Computed values

At the PBEsol on HSE06 geometries level, a Si dangling bond (backed by three C) (charge +1; 0.6 Å into the 4H-SiC from the interface; nearest its centre are Si at 0.0 Å, C at 1.8 Å and C at 1.8 Å) in a stack of SiO₂/4H-SiC(1-100) (remark: atoms' shifts narrowly missed their lab check; one small model of the interface) shows an initial-state Si 2p binding-energy shift caused by the defect (one atom 3.2 Å from the defect's centre) of 0.71 eV, an initial-state C 1s binding-energy shift caused by the defect (mean over 3 atoms 3.3 Å from the defect's centre) of 0.55 eV and an initial-state O 1s binding-energy shift caused by the defect (one atom 3.5 Å from the defect's centre) of 0.52 eV. According to PBEsol on HSE06 geometries, interstitial H (charge +1; 0.9 Å into the Si from the Si/SiO2 interface at the channel's upper face; nearest its centre are H at 0.0 Å, Si at 1.6 Å and Si at 1.6 Å) in a stack of (001) silicon with HfO₂ over an interlayer of SiO₂ (remark: atoms' shifts narrowly missed their lab check; one small model of the interface) has an initial-state Si 2p binding-energy shift caused by the defect (one atom 4.0 Å from the defect's centre, the higher in value of 2 sorts there) of 0.34 eV and an initial-state Si 2p binding-energy shift caused by the defect (one atom 4.1 Å from the defect's centre) of 0.29 eV. According to PBEsol on HSE06 geometries, a Ge vacancy (charge -2; 2.1 Å into the Si0.5Ge0.5 from the interface; nearest its centre are Si at 1.1 Å, Si at 2.1 Å and Ge at 2.1 Å) in a stack of pseudomorphic Si₀.₅Ge₀.₅/Si(001) (remark: atoms' shifts narrowly missed their lab check; one small model of the interface) has an initial-state Si 2p binding-energy shift caused by the defect (mean over 2 atoms 3.7 Å from the defect's centre) of -0.28 eV, an initial-state Si 2p binding-energy shift caused by the defect (one atom 3.8 Å from the defect's centre) of -0.48 eV, an initial-state Ge 2p binding-energy shift caused by the defect (mean over 2 atoms 3.9 Å from the defect's centre) of -0.47 eV, an initial-state Si 2p binding-energy shift caused by the defect (mean over 3 atoms 3.9 Å from the defect's centre) of -0.52 eV and an initial-state Si 2p binding-energy shift caused by the defect (one atom 4.4 Å from the defect's centre) of -0.35 eV. At the PBEsol on HSE06+D3(BJ) geometries level, an O vacancy (charge 0; 7.6 Å into the amorphous SiO2 from the interface; nearest its centre are Si at 1.4 Å, Si at 1.4 Å and O at 2.3 Å) in a stack of 1L MoS₂ covered by amorphous SiO₂ (remark: atoms' shifts narrowly missed their lab check; one small model of the interface) shows an initial-state Si 2p binding-energy shift caused by the defect (mean over 2 atoms 1.4 Å from the defect's centre) of -0.15 eV, an initial-state O 1s binding-energy shift caused by the defect (one atom 2.3 Å from the defect's centre) of 0.09 eV, an initial-state O 1s binding-energy shift caused by the defect (one atom 2.4 Å from the defect's centre) of -0.06 eV, an initial-state O 1s binding-energy shift caused by the defect (one atom 2.5 Å from the defect's centre) of 0.04 eV, an initial-state O 1s binding-energy shift caused by the defect (mean over 2 atoms 2.6 Å from the defect's centre, the lower in value of 2 sorts there) of -0.03 eV and an initial-state O 1s binding-energy shift caused by the defect (one atom 2.6 Å from the defect's centre, the higher in value of 2 sorts there) of 0.15 eV.